Crystal  Space group  System  Functional  Remark  Result
clean alpha-Al$_2$O$_3$ (0001)  -  ordered monolayer of the carboxylic acid C12H25NO2 (R-COOH → RCOO* + H*, R = 11-aminoundecyl, H* on a surface anion), grafting density 5.11 molecules/nm², 1 per simulation cell  rev-vdW-DF2  not checked against measurements  grafting energy per molecule from the vapour onto the ungrafted surface (favourable when negative) -3.07 eV; area-normalised energy of reaction between the uncoated substrate and the vapour (negative when exothermic) -15.7 eV/nm²
decomposition of adsorbed CH$_3$C(CH$_2$)(CH$_3$)N to adsorbed CH$_3$C(CH$_2$)CH$_3$ and adsorbed N on silicon-terminated Mo$_3$Si(110) with 14.8 preadsorbed silicon atoms per square nanometer  -  in-plane cell area 1.35 nm²  harmonic transition-state theory on RPBE//rev-vdW-DF2  the surface itself rearranges; an adsorbed state may be short-lived; the layer has a lower arrangement that the search missed; the layer rearranges into a lower form than its reference; the barrier may be too low, as DFT didn't follow the whole path  log10 of the rate constant of the forward reaction in s⁻¹ at 200 °C 8.9; log10 of the rate constant of the forward reaction in s⁻¹ at 300 °C 9.9; log10 of the rate constant of the forward reaction in s⁻¹ at 400 °C 10.7
a Si dangling bond (backed by three O) near the interface of SiO2 on Si(001) (model 4)  -  3.3 Å into the amorphous SiO2 from interface 1, total charge 0, reaction: Si• + H2O → Si-OH + H  HISS  one path at one site in one model; the bonds that change differ from those named; only one step of a longer route, starting from an intermediate; not checked against measurements  ΔE$_{FS}$ vs. DB⁰ + H$_2$O(g) -0.61 eV
TiN(111) slab capped by a complete layer of NH in place of the next N plane  -  C atom (in C4H10AlO; bonded to H, O and 2 C) of the adsorbed product of the step N-H* + AlMe2(OiPr) → N-AlMe(OiPr)* + CH4, 1.08 nm⁻² coverage  RPBE ΔSCF on r2SCAN+rVV10 geometries  not checked against measurements; an idealized termination; the product may have lower forms; the hole is probably overscreened in this small cell  core-level C 1s binding-energy shift (relative to C bonded to H, O and 2 C in gaseous AlMe2(OiPr), after adding the adsorbate-free surface's work function) -2.11 eV
gaseous Ti(NCO)(NMe2)3  -  name: tris(dimethylamido)(isocyanato)titanium  ωB97X-D3(BJ)  -  Hirshfeld partial charge on titanium 0.53 e; Hirshfeld charge on the NCO ligand -0.36 e; Hirshfeld group charge per coordinated dimethylamide -0.06 e
bixbyite-structure In$_2$O$_3$(111) fluorinated to 3.4 F per nm²  -  ligand transfer F* + SOCl2 → Cl* + SOFCl, which hands Cl to a top In atom (originally bonded to 3 O and 3 F), surface area of 1.78 nm² per cell  r2SCAN+rVV10  this method missed its lab check on barriers; a higher saddle may lie on the way; the barrier may be largely the molecule's release from another site; the reagent may bind far more strongly at the surface's O  barrier height measured from the adsorbed state 1.35 eV
an antiparallel bilayer of CdI2-type ZnI2 in AbC AcB stacking  -  sites lettered from the bottom, anions in capitals  rev-vdW-DF2  not checked against measurements; sensitive to the choice of valence shells  distance from the top atomic plane of the lower layer to the bottom atomic plane of the upper layer 3.494 Å
monoclinic HfO$_2$  -  O$_\text{i}$-H$_\text{i}$ pair, overall spin moment 1 μB when the defect charge is -2, 0 μB when it is -3, metastable arrangement when it is -3  HSE  one charge is never the lowest (negative U); the pair isn't bound at some charges; one vibration describes it poorly; from an extrapolated curve; such values missed their lab check  dimensionless Huang–Rhys coupling constant S for the defect relaxing in charge state -3 from its charge -2 geometry 96
amorphous In-Ga-Zn-O (In:Ga:Zn = 1:4:1)  -  In atom (neighbours O at 2.03, 2.06, 2.08, 2.11 and 2.36 Å; nearest metal Ga at 3.05 Å), quenched sample no. 3, free of defects  r2SCAN ΔSCF  not checked against measurements; a learned potential made the glass  In 3d core-level shift (CLS) from the mean In binding energy in the pristine film -0.43 eV
amorphous Ga-Zn-O with Ga:Zn = 1:1  -  Zn atom (bonded to 4 O at 1.92 to 2.13 Å), quenched sample no. 5, free of defects  HSE06 on r2SCAN geometries  such values missed their lab check; a learned potential made the glass; the sign means little, as η is near 1  C_Q (e²qQ/h) of ⁶⁷Zn -13.9 MHz
the gas-phase protolysis BH2Br + H2 → BH3 + HBr  -  -  transition-state theory with Eckart tunneling on ωB97M-V//ωB97X-D3(BJ)  this method missed its lab check on rates  log10 k$_{HPL}$ at 100 °C (k in cm³/molecule/s) -25.1; log10 k$_{HPL}$ at 200 °C (k in cm³/molecule/s) -22.3; log10 k$_{HPL}$ at 300 °C (k in cm³/molecule/s) -20.4; log10 k$_{HPL}$ at 400 °C (k in cm³/molecule/s) -19.1
Pd cluster with 4 atoms on Pt(111)  -  putative global minimum, unreacted with the surface  r2SCAN+rVV10  this method missed its lab check; the program warned about an electronic state  energy released per atom when isolated adatoms aggregate into the cluster (positive if exothermic) 0.19 eV; energy required to detach a single atom from the cluster onto the bare surface as an isolated adatom 0.31 eV; average energy per atom needed to remove all atoms of the cluster from the surface to vacuum as free atoms 3.97 eV; E_2 + E_2 − E$_N$ (adsorbed clusters, N the total number of atoms) 0.48 eV
amorphous In-Ga oxide (In:Ga = 3:1)  -  In atom (bonded to 5 O at 2.02 to 2.32 Å), defect-free, quenched sample 6  r²SCAN  such values missed their lab check, which had only other elements; a learned potential made the glass  ¹¹⁵In quadrupolar coupling constant C_Q 272 MHz; electric-field-gradient (EFG) asymmetry η 0.85
amorphous InGaZnO$_4$ (a-InGaZnO$_4$)  -  O atom (bonded to 1 In, 1 Ga and 1 Zn; 3.22 Å from the defect) at an O vacancy with one H 2.2 Å away (charge -1; as H on metal; the missing O was bonded to 1 Ga and 2 Zn; the metals nearest to the vacant site are Zn at 1.6 Å, Ga at 1.7 Å, Zn at 1.7 Å, Zn at 2.7 Å and Zn at 3.3 Å)  LAK on r2SCAN geometries  such values missed their lab check; a learned potential made the glass; it may ionize in a larger cell; metals trap two of the electrons, and in HSE06 such forms are almost never as stable as charge +1  C_Q(¹⁷O) 4.03 MHz
AlEt3 adsorbed on bare wurtzite ZnO(10-10)  -  coverage 0.75 × 10¹⁴ cm⁻², molecular state  r2SCAN+rVV10  -  surface deformation energy 0.74 eV; adsorbate deformation energy 1.41 eV; interaction energy between the deformed adsorbate and the deformed surface -5.09 eV; E$_c$^nl contribution to E$_{ads}$ -0.64 eV
the product complex of the gas-phase abstraction NbH3Cp2 + Cl → NbH2Cp2 + HCl  -  doublet  ωB97M-V//ωB97X-D3(BJ)  not checked against measurements  ΔH(298 K) relative to separated reactants -212.4 kJ mol⁻¹
OH-saturated 4H-SiC(0001), each outermost Si carrying one OH  -  ordered monolayer of the silanetriol C10H7F17O3Si (O-H* + R-Si(OH)3 → O-Si(OH)2R* + H2O, R = 1H,1H,2H,2H-perfluorodecyl), grafting density 3.05 molecules/nm², 1 per simulation cell  rev-vdW-DF2  this kind of calculation missed its lab check; on the hexagonally stacked one of this polytype's two terraces; such tilts were far too large; the silanes aren't cross-linked; the reference surface relaxed to a lower form  chain tilt with respect to the substrate normal 30 °
gaseous CuF(hfac)  -  name: fluoro(hexafluoroacetylacetonato)copper  binary-encounter-Bethe (BEB) theory on Hartree-Fock orbitals with an ωB97M-V threshold  not checked against measurements  electron-impact total ionization cross section (TICS) at 100 eV 17.3 Å²; electron-impact total ionization cross section (TICS) at 200 eV 16.4 Å²; electron-impact total ionization cross section (TICS) at 500 eV 11.1 Å²; electron-impact total ionization cross section (TICS) at 1000 eV 7.21 Å²
wurtzite AlN  P6$_3$mc  V$_\text{Al}$-C$_\text{N}$ pair, net spin moment: 1 μB for charge -1, 0 μB for charge -2  r²SCAN  one charge is never the lowest (negative U); such barriers missed their lab check, and real ones can be far lower  hole capture barrier from Marcus theory (initial charge state -2) 0.98 eV
vapor-phase conversion of ReCl$_5$ to Re(CH$_3$CH(CH$_3$)O)Cl$_4$ by protonolysis with CH$_3$CH(CH$_3$)OH (byproduct HCl)  -  -  ωB97M-V//ωB97X-D3(BJ)  this method missed its lab check on activation energies; strong spin-orbit coupling is left out  298 K activation enthalpy for the triplet channel measured from the separated-reactant asymptote -9.6 kJ mol⁻¹
Hf$_{0.5}$Zr$_{0.5}$O$_2$ (polar orthorhombic Pca2₁) doped with Zn on 3.12% of the cation sublattice and charge-balanced by vacancies on 1.56% of O sites  -  in-plane cell vectors of the polar phase's (111) plane scaled by -2% biaxial strain, own orientation of lowest energy, one special quasi-random Zr$_{16}$Hf$_{15}$ZnO$_{63}$ cell  HSE06 on r2SCAN+rVV10 geometries  not checked against measurements  energy relative to the polar orthorhombic Pca2_1 film 0.0 meV per formula unit
amorphous In-Ga-Zn-O (In:Ga:Zn = 1:2:1)  -  O atom (bonded to 1 In and 2 Ga; 3.99 Å from the defect) at interstitial H (charge -1; as a hydroxyl; nearest metals Ga at 2.4 Å, Ga at 2.4 Å, In at 2.8 Å, Ga at 2.9 Å and Ga at 3.0 Å)  r²SCAN  not checked against measurements; a learned potential made the glass; it may ionize in a larger cell; metals trap two of the electrons, and in HSE06 such forms are almost never as stable as charge +1; includes a lasting rearrangement of the glass; without the cell's charged background, about 0.2 eV higher per unit of positive charge; with the core hole its sign may differ  O 1s binding energy shift in the initial-state approximation, relative to the O mean in the pristine film -0.23 eV; ΔE$_B$(O 1s, initial state) with respect to the same site in the defect-free cell 0.07 eV
amorphous In-Ga-Zn-O (In:Ga:Zn = 2:1:3)  -  In atom (with a share of the trapped electrons; neighbours O at 2.15, 2.24, 2.32 and 2.34 Å; nearest metal In at 3.35 Å; 1.91 Å from the defect) at an O vacancy (charge 0; the missing O was bonded to 3 In and 1 Zn; nearest metals In at 1.9 Å, Zn at 2.3 Å, In at 2.4 Å, In at 2.5 Å and Zn at 2.8 Å)  HSE06 ΔSCF on r2SCAN geometries  not checked against measurements; a learned potential made the glass; it may ionize in a larger cell  In 3d core-level shift (CLS) from the mean In binding energy in the pristine film -0.91 eV
beta-Ga2O3  C2/m  Ca on Ga's site next to a vacancy of O, charge +3, spin 1, on the Ga site with 4 O at a mean 1.84 Å and the O site with 3 Ga at a mean 1.91 Å, about C1 symmetry, nucleus: O with 3 Ga at 1.84 to 1.98 Å, 2.55 Å from the atom with the most spin  r2SCAN on HSE06 geometries  in a test radical the isotropic part was over 25% off the all-electron value  ¹⁷O isotropic hyperfine coupling constant -17.3 MHz; anisotropic part b of the ¹⁷O hyperfine interaction (A∥ = a$_{iso}$ + 2b) -13.1 MHz
hydroxylated monoclinic ZrO2(-111), with 4.5 bridging OH per nm²  -  F atom (bonded to C; one of 2 alike) of intact adsorbed CHF3, coverage 0.75 per nm²  PBEsol ΔSCF on r2SCAN+rVV10 geometries  not checked against measurements  F 1s core-level shift (CLS) from the line of F bound to C in gas-phase CHF$_3$ -0.94 eV
reaction Ir(CH2CHCHCH2)(Cp)* → Ir(CH2CHCCH2)(Cp)* + H* on Ir(211) precovered with 7.7 NH per nm²  -  in-plane cell area 1.82 nm²  r2SCAN+rVV10//rev-vdW-DF2  the same calculation in rev-vdW-DF2 missed its lab check on clean surfaces' barriers; the barrier may be too high, as the path starts above the reactants' lowest state; any barrier to entering the layer is left out  TS energy vs. gas-phase reactant -1.45 eV
oxidative addition reaction Pt(CH$_3$)$_2$(CO)$_2$ + CH$_3$OH → PtH(CH$_3$O)(CH$_3$)$_2$(CO)$_2$ in the gas phase  -  -  transition-state theory with Eckart tunneling on r2SCAN-D4//ωB97X-D3(BJ)  the same calculation in ωB97M-V missed its lab check on rates; may be far slower at low pressure  log10 k$_{HPL}$ at 100 °C (k in cm³/molecule/s) -48.6; log10 k$_{HPL}$ at 200 °C (k in cm³/molecule/s) -41.5; log10 k$_{HPL}$ at 300 °C (k in cm³/molecule/s) -36.8; log10 k$_{HPL}$ at 400 °C (k in cm³/molecule/s) -33.5
amorphous In-Zn-O with In:Zn = 1:5  -  O atom (bonded to 4 Zn; 3.54 Å from the defect) (the lower in coupling of 2 such) at interstitial H (charge +1; as a hydroxyl; nearest metals Zn at 2.3 Å, Zn at 2.3 Å, Zn at 2.6 Å, Zn at 2.6 Å and Zn at 2.7 Å)  HSE06 on r2SCAN geometries  such values missed their lab check; a learned potential made the glass  C_Q(¹⁷O) 1.49 MHz
HfZrO4  Pc  Ta on Hf's site next to interstitial H, net spin 0 μB at charge 0 and 1 μB at charge -1, in a metastable form at charge -1  r²SCAN  the host also self-traps holes; such values missed their lab check  0 K emission peak width (FWHM) for capture of a VBM hole by the -1 charge state 0.51 eV
amorphous Ga-Zn oxide (Ga:Zn = 1:5)  -  O atom (of those within 4 Å) whose 1s level changes most at an O vacancy (charge +2)  HSE06 ΔSCF on r2SCAN geometries  not checked against measurements; a learned potential made the glass; without the cell's charged background, about 0.2 eV higher per unit of positive charge; some sites include a lasting rearrangement of the glass  mean O 1s core-level binding-energy shift over 29 sites (relative to the O mean in the defect-free film) 0.43 eV; lowest O 1s core-level shift among 29 sites, relative to the mean O 1s binding energy of the defect-free film -0.92 eV; ΔBE(O 1s) relative to the O mean in the defect-free film (max of 29 sites) 1.34 eV; O 1s core-level shift (CLS) from the mean O 1s binding energy of the defect-free film, averaged over the 5 sites with 1 Ga and 2 Zn nearest neighbours 0.54 eV; O 1s core-level shift (CLS) from the mean O 1s binding energy of the defect-free film, averaged over the 12 sites with 1 Ga and 3 Zn nearest neighbours 0.53 eV; average O 1s binding energy shift of the 3 O atoms coordinated by 3 Zn, with respect to the O average in the defect-free film -0.63 eV
Si-I  -  Ni$_\text{i}$-Zn$_\text{Si}$ pair, charge -1, spin 1/2, about Cs symmetry, nucleus: Si with 1 Ni at 2.30 Å and 4 Si at 2.35 to 2.45 Å, 2.3 Å from the atom with the most spin  HSE  the isotropic part lacks core polarization  isotropic hyperfine interaction with the ²⁹Si nucleus -11.3 MHz; A$_{dip}$(²⁹Si) (A∥ = A$_{iso}$ + 2A_dip) -9.38 MHz
a shorted capacitor of tetragonal (P4mm) BaTiO3 (001) on SrO-ended SrRuO3(001) and under SrO-ended SrVO3(001)  -  17 cation planes thick, ending in TiO2, cubic perovskite SrRuO3 and cubic perovskite SrVO3 strained to fit the film, abrupt single-domain model, polarized away from the top interface, reached by spontaneous reversal from the opposite polarity, planes counted from the interface that the polarization points away from  r2SCAN+rVV10  not checked against measurements  Bader charge averaged over the cations in cation plane 7 2.29 e; Bader charge averaged over the cations in cation plane 8 1.56 e; Bader charge averaged over the cations in cation plane 9 2.29 e; Bader charge averaged over the cations in cation plane 10 1.56 e; Bader charge averaged over the cations in cation plane 11 2.29 e; Bader charge averaged over the cations in cation plane 12 1.56 e